Calculations on Sn(NMe2)4 adsorbed on bare MgO(100) (molecular adsorption, coverage 0.71 nm⁻²) with ωB97M-V//r2SCAN+rVV10 (remark: not checked against measurements) yield an E_ads (negative for stable adsorption) of -1.84 eV.
With RPBE//rev-vdW-DF2, we obtain for SiH2Cl2 adsorbed on Si-terminated ZrSi2(021) (axes c < a < b) (remark: the same calculation in rev-vdW-DF2 missed its lab check) an adsorption energy (negative values indicate binding) of 0.20 eV and a formation energy relative to HCl(g), SiH4(g) and H2(g) of -1.22 eV.
With RPA@PBEsol//r2SCAN+rVV10, we obtain for BCl3 adsorbed on hydroxylated monoclinic HfO2(-111), with 2.3 terminal OH and 2.3 bridging OH per nm² (coverage 0.76 per nm², intact) (remark: not checked against measurements; a bond of the surface opens) an E_ads (negative for stable adsorption) of -2.16 eV.
With HSE06-D3//r2SCAN+rVV10, we obtain for Mo(NMe2)4 adsorbed on bare Cu2O(111) (molecular adsorption, coverage 0.81 nm⁻²) (remark: not checked against measurements; partly dissociated, with a bond stretched by over 18%) an E_ads (negative for stable adsorption) of -3.41 eV.
Calculations on SiMe4 adsorbed on bare α-quartz SiO2(0001), closed by siloxane bridges (molecular adsorption, coverage 0.70 nm⁻²) with HSE06-D3//r2SCAN+rVV10 (remark: not checked against measurements) yield an E_ads (negative for stable adsorption) of -0.40 eV.
Calculations on clean GaP(110) with adsorbed H2O (molecular adsorption, coverage 0.80 nm⁻²) with r2SCAN+rVV10 (remark: this method missed its lab check) yield an E_ads (negative for stable adsorption) of -1.09 eV.
With rev-vdW-DF2//r2SCAN+rVV10, we obtain for SiH4 adsorbed on hydroxylated α-Al2O3(0001), with 5.1 terminal OH and 5.1 bridging OH per nm² (molecular adsorption, coverage 0.73 nm⁻²) (remark: not checked against measurements) an E_ads (negative for stable adsorption) of -0.22 eV.
Calculations on fluorine adatom at the silicon-terminated (112) face of tetragonal WSi2 with r2SCAN+rVV10//rev-vdW-DF2 (remark: the same calculation in rev-vdW-DF2 missed its lab check) yield an adsorption energy (negative values indicate binding) of -5.61 eV and an E_f (vs. HF(g), H2(g)) of -1.94 eV.
With ωB97M-V//r2SCAN+rVV10, we obtain for CoCp(CO)2 adsorbed on Si(100)-(2×1), with one NH2 and one H on each dimer, and every NH2 on the same side of the row (coverage 0.85 per nm², intact) (remark: not checked against measurements) an E_ads (negative for stable adsorption) of -0.60 eV.
With RPBE-D3//r2SCAN+rVV10, we obtain for W(NtBu)2(NMe2)2 adsorbed on 4H-SiC(0001), with one OH on each top Si atom (molecular adsorption, coverage 0.56 nm⁻²) (remark: not checked against measurements; an idealized termination) an E_ads (negative for stable adsorption) of -0.79 eV.
With r2SCAN+rVV10//rev-vdW-DF2, we obtain for CH3CCH adsorbed on Co/Si-terminated CoSi2(110) (remark: the same calculation in rev-vdW-DF2 missed its lab check) an adsorption energy (negative values indicate binding) of -2.87 eV and an E_f (vs. CH4(g), H2(g)) of 2.44 eV.
With r2SCAN+rVV10, we obtain for pyrrole adsorbed on bare Co(0001) (molecular adsorption, coverage 1.19 nm⁻²) (remark: this method missed its lab check) an E_ads (negative for stable adsorption) of -1.41 eV.
Calculations on ZnMe2 adsorbed on hydroxylated wurtzite ZnO(10-10), with 3.0 terminal OH, 3.0 bridging OH and 3.0 H2O per nm² (molecular adsorption, coverage 0.75 nm⁻²) with HSE06-D3//r2SCAN+rVV10 (remark: not checked against measurements) yield an E_ads (negative for stable adsorption) of -0.57 eV.
Calculations on RuO4(ads) on β-Si3N4(0001), surface termination 6.0 OH/nm² + 6.0 NH/nm² (molecular adsorption, coverage 0.67 nm⁻²) with HSE06-D3//r2SCAN+rVV10 (remark: not checked against measurements; the surface is metastable, as it has a lower form) yield an E_ads (negative for stable adsorption) of -0.50 eV.
Calculations on SiH4 adsorbed on bare rutile GeO2(110) (coverage 0.93 per nm², intact) with r2SCAN+rVV10 (remark: not checked against measurements; depends on the slab's thickness; at best metastable, as a reacted form is lower in r2SCAN+rVV10) yield an E_ads (negative for stable adsorption) of -0.52 eV.
With r2SCAN+rVV10, we obtain for TaCl5 adsorbed on bare β-Ga2O3(010) (coverage 0.73 per nm², intact) (remark: not checked against measurements; partly dissociated, with a bond stretched by over 18%; the surface is metastable, as it has a lower form; at best metastable, as a reacted form is lower in r2SCAN+rVV10) an E_ads (negative for stable adsorption) of -3.78 eV.
Calculations on MoO2Cl2 on Si0.5Ge0.5(100) whose Si–Ge dimers carry OH on Si and H on Ge, alternating sides along the row (molecular adsorption, coverage 0.82 nm⁻²) with rev-vdW-DF2//r2SCAN+rVV10 (remark: not checked against measurements; one random arrangement of the alloy; at best metastable, as a reacted form is lower in r2SCAN+rVV10) yield an E_ads (negative for stable adsorption) of -0.80 eV.
Calculations on CH3F on the mixed nickel/silicon-terminated NiSi (111) surface with RPBE//rev-vdW-DF2 (remark: the same calculation in rev-vdW-DF2 missed its lab check) yield an adsorption energy (negative values indicate binding) of 0.08 eV and a formation energy relative to CH4(g), HF(g) and H2(g) of 1.29 eV.
With rev-vdW-DF2, we obtain for HCl adsorbed on θ-TaN(0001), with a full layer of NH in the places of the next N (coverage 1.12 per nm², intact) (remark: not checked against measurements; an idealized termination; at best metastable, as a reacted form is lower in r2SCAN+rVV10) an E_ads (negative for stable adsorption) of -0.34 eV.
Calculations on CH2CO on the (111) surface of copper with r2SCAN+rVV10//rev-vdW-DF2 (remark: the same calculation in rev-vdW-DF2 missed its lab check) yield an adsorption energy (negative values indicate binding) of -0.55 eV and a formation energy relative to CH4(g), H2O(g) and H2(g) of 3.74 eV.
With r2SCAN+rVV10//rev-vdW-DF2, we obtain for SiH3OC(CH3)(CHC(CH3)(O)) adsorbed on Ru/Si-terminated CsCl-type RuSi(110) (remark: the same calculation in rev-vdW-DF2 missed its lab check; a lower, chelated state may have been missed) an adsorption energy (negative values indicate binding) of -2.38 eV and a ΔE_form (ref. CH4(g), H2O(g), SiH4(g), H2(g)) of 3.45 eV.
Calculations on SiMe3(OH) adsorbed on bare W(110) (molecular adsorption, coverage 0.88 nm⁻²) with r2SCAN+rVV10 (remark: this method missed its lab check) yield an E_ads (negative for stable adsorption) of -1.24 eV.
Calculations on SiH3(NiPr2) on AlN(0001) with 75% of top Al sites capped by NH2 and 25% by NH3 (molecular adsorption, coverage 1.00 nm⁻²) with RPBE-D3//r2SCAN+rVV10 (remark: not checked against measurements; the slab has an unscreened polarization field) yield an E_ads (negative for stable adsorption) of -0.54 eV.
With vdW-DF2, we obtain for GaCl3 on 1 ML fcc-site H preadsorbed on Ru(0001) (molecular adsorption, coverage 0.99 nm⁻²) (remark: not checked against measurements; counts from the monomer, though the vapour can be largely dimers) an E_ads (negative for stable adsorption) of -0.44 eV.